With r2SCAN+rVV10, we obtain for a neutral Co-on-Al antisite (next to 6 Al, 4 Cu and 1 Rh) in RhCoCu2Al6 in P3m1 (30-atom cell) a DOS within ~0.4 eV of EF of 0.389 states/eV per atom, a spin polarisation of the electronic states near the Fermi level of -4.56 %, a total magnetization of the cell of 2.057 μB and a maximum spin magnetic moment on a single atom of 1.895 μB. Calculations on the Ca-Mg-Ga compound CaMg5Ga2 in Immm, no. 71 with PBEsol yield a DOS within ~0.4 eV of EF of 0.387 states/eV per atom.